First-principles data

CsLaTiS4 [No. 11] was studied in r²SCAN+rVV10, where its density of states effective mass for electrons equals 4.6 m_0, its N_C (300 K) equals 2.5e+20 per cm³, its CB1–CB2 separation equals 0.07 eV, its hole eff. mass equals 1.5 m_0, its hole density-of-states effective mass equals 3.2 m_0 and its N_v at 300 K equals 1.4e+20 per cm³.
NH4Zr2(PO4)3 [No. 161] was studied in r²SCAN, where its density of states effective mass for electrons equals 6.2 m_0, its N_C (300 K) equals 3.8e+20 per cm³, its CB1–CB2 separation equals 0.00 eV, its hole eff. mass equals 3.0 m_0, its hole density-of-states effective mass equals 2.9 m_0 and its N_v at 300 K equals 1.3e+20 per cm³.
Within r²SCAN+rVV10, GaNb4Te4Se4 [No. 216] is found to have a density of states effective mass for electrons of 0.96 m_0, a N_C (300 K) of 2.4e+19 per cm³, a ΔE to next CB (same spin) of 0.30 eV, an opposite-spin CB edge relative to the overall CB minimum of 0.06 eV, a hole eff. mass of 4.2 m_0 and a hole density-of-states effective mass of 4.0 m_0.
Sr2ZnIrO6 [No. 87] was studied in r²SCAN, where its density of states effective mass for electrons equals 2.6 m_0, its N_C (300 K) equals 1.1e+20 per cm³, its ΔE to next CB (same spin) equals 0.15 eV, its hole eff. mass equals 2.1 m_0, its hole density-of-states effective mass equals 1.9 m_0 and its N_v at 300 K equals 6.5e+19 per cm³.
RbLiO [Pnma] was studied in r²SCAN, where its density of states effective mass for electrons equals 0.43 m_0, its N_C (300 K) equals 7e+18 per cm³, its CB1–CB2 separation equals 1.47 eV, its hole eff. mass equals 13 m_0, its hole density-of-states effective mass equals 29 m_0 and its N_v at 300 K equals 4e+21 per cm³.
Within r²SCAN, Gd5Lu3O12 [No. 24] is found to have a density of states effective mass for electrons of 0.41 m_0, a N_C (300 K) of 6.7e+18 per cm³, a ΔE to next CB (same spin) of 0.70 eV, an opposite-spin CB edge relative to the overall CB minimum of 0.03 eV, a hole eff. mass of 5.5 m_0 and a hole density-of-states effective mass of 4.7 m_0.
Tl2CeF6 [No. 71] was studied in r²SCAN, where its density of states effective mass for electrons equals 24 m_0, its N_C (300 K) equals 3e+21 per cm³, its CB1–CB2 separation equals 0.09 eV, its hole eff. mass equals 2.9 m_0, its hole density-of-states effective mass equals 5.4 m_0 and its N_v at 300 K equals 3.2e+20 per cm³.
CuMgAs2O7 [No. 14] was studied in r²SCAN, where its density of states effective mass for electrons equals 18 m_0, its N_C (300 K) equals 1.9e+21 per cm³, its ΔE to next CB (same spin) equals 0.00 eV, its hole density-of-states effective mass equals 19 m_0, its N_v at 300 K equals 2.1e+21 per cm³ and its energy offset ΔE to the next same-spin valence band equals 0.00 eV.
Within r²SCAN, K4Ru2H7P4O18 [No. 14] is found to have a density of states effective mass for electrons of 16 m_0, a N_C (300 K) of 1.6e+21 per cm³, a ΔE to next CB (same spin) of 0.00 eV, an opposite-spin CB edge relative to the overall CB minimum of 1.53 eV, a hole density-of-states effective mass of 16 m_0 and a N_v at 300 K of 1.6e+21 per cm³.
FrNbOBr4 [C2] was studied in r²SCAN+rVV10, where its density of states effective mass for electrons equals 5.2 m_0, its N_C (300 K) equals 2.9e+20 per cm³, its CB1–CB2 separation equals 0.70 eV, its hole eff. mass equals 3.1 m_0, its hole density-of-states effective mass equals 3.9 m_0 and its N_v at 300 K equals 1.9e+20 per cm³.
K2PbThTe4 [P2/m] was studied in r²SCAN+rVV10, where its density of states effective mass for electrons equals 1.4 m_0, its N_C (300 K) equals 4e+19 per cm³, its CB1–CB2 separation equals 0.59 eV, its hole eff. mass equals 1.2 m_0, its hole density-of-states effective mass equals 1.5 m_0 and its N_v at 300 K equals 4.4e+19 per cm³.
Within r²SCAN+rVV10, K2P3 [No. 70] is found to have a density of states effective mass for electrons of 1.7 m_0, a N_C (300 K) of 5.6e+19 per cm³, a CB1–CB2 separation of 0.00 eV, a hole eff. mass of 2.8 m_0, a hole density-of-states effective mass of 3.7 m_0 and a N_v at 300 K of 1.8e+20 per cm³.
Within r²SCAN, Ag2AsOF5 [No. 44] is found to have a density of states effective mass for electrons of 0.54 m_0, a N_C (300 K) of 1e+19 per cm³, a CB1–CB2 separation of 3.38 eV, a hole eff. mass of 20 m_0, a hole density-of-states effective mass of 24 m_0 and a N_v at 300 K of 3e+21 per cm³.
Within r²SCAN, Pb2GdTaO6 [No. 12] is found to have a density of states effective mass for electrons of 0.29 m_0, a N_C (300 K) of 3.9e+18 per cm³, a ΔE to next CB (same spin) of 1.35 eV, an opposite-spin CB edge relative to the overall CB minimum of 0.03 eV, a hole eff. mass of 0.93 m_0 and a hole density-of-states effective mass of 1.2 m_0.
Li3AlAs2 [No. 72] was studied in r²SCAN, where its density of states effective mass for electrons equals 0.95 m_0, its N_C (300 K) equals 2.3e+19 per cm³, its CB1–CB2 separation equals 0.15 eV, its hole eff. mass equals 0.54 m_0, its hole density-of-states effective mass equals 0.87 m_0 and its N_v at 300 K equals 2e+19 per cm³.
Within r²SCAN+rVV10, LiGeSbF6 [No. 143] is found to have a density of states effective mass for electrons of 3.8 m_0, a N_C (300 K) of 1.9e+20 per cm³, a CB1–CB2 separation of 0.50 eV, a hole eff. mass of 7.0 m_0, a hole density-of-states effective mass of 11 m_0 and a N_v at 300 K of 8.6e+20 per cm³.
Within r²SCAN, RbErO2 [No. 166] is found to have a density of states effective mass for electrons of 1.3 m_0, a N_C (300 K) of 3.7e+19 per cm³, a CB1–CB2 separation of 2.61 eV, a hole eff. mass of 2.1 m_0, a hole density-of-states effective mass of 6.6 m_0 and a N_v at 300 K of 4.3e+20 per cm³.
Within r²SCAN, Ca2La2MgTi3O12 [No. 1] is found to have a density of states effective mass for electrons of 2.0 m_0, a N_C (300 K) of 7.3e+19 per cm³, a CB1–CB2 separation of 0.41 eV, a hole eff. mass of 3.1 m_0, a hole density-of-states effective mass of 3.7 m_0 and a N_v at 300 K of 1.8e+20 per cm³.
Within r²SCAN+rVV10, (H3O)2SnCl6·8H2O [P21/c] is found to have a density of states effective mass for electrons of 3.6 m_0, a N_C (300 K) of 1.7e+20 per cm³, a CB1–CB2 separation of 0.00 eV, a hole eff. mass of 9.8 m_0, a hole density-of-states effective mass of 12 m_0 and a N_v at 300 K of 1e+21 per cm³.
Within r²SCAN, La2GdSbO7 [Imma] is found to have a density of states effective mass for electrons of 0.55 m_0, a N_C (300 K) of 1e+19 per cm³, a ΔE to next CB (same spin) of 1.26 eV, a hole eff. mass of 1.7 m_0, a hole density-of-states effective mass of 2.1 m_0 and a N_v at 300 K of 7.5e+19 per cm³.
K2SrBe2Cl8 [No. 166] was studied in r²SCAN, where its density of states effective mass for electrons equals 0.55 m_0, its N_C (300 K) equals 1e+19 per cm³, its CB1–CB2 separation equals 1.05 eV, its hole eff. mass equals 4.2 m_0, its hole density-of-states effective mass equals 6.3 m_0 and its N_v at 300 K equals 4e+20 per cm³.
C9H12CuN4O6 [No. 2] was studied in r²SCAN+rVV10, where its density of states effective mass for electrons equals 16 m_0, its N_C (300 K) equals 1.5e+21 per cm³, its ΔE to next CB (same spin) equals 0.00 eV, its opposite-spin CB edge relative to the overall CB minimum equals 1.38 eV, its hole eff. mass equals 18 m_0 and its hole density-of-states effective mass equals 12 m_0.
Within r²SCAN, MnS2 [P21/c] is found to have a density of states effective mass for electrons of 5.2 m_0, a N_C (300 K) of 3e+20 per cm³, a CB1–CB2 separation of 0.00 eV, a hole eff. mass of 3.7 m_0, a hole density-of-states effective mass of 12 m_0 and a N_v at 300 K of 1.1e+21 per cm³.
C16H14N2O [No. 11] was studied in r²SCAN+rVV10, where its density of states effective mass for electrons equals 5.6 m_0, its N_C (300 K) equals 3.3e+20 per cm³, its CB1–CB2 separation equals 0.32 eV, its hole eff. mass equals 3.9 m_0, its hole density-of-states effective mass equals 6.5 m_0 and its N_v at 300 K equals 4.2e+20 per cm³.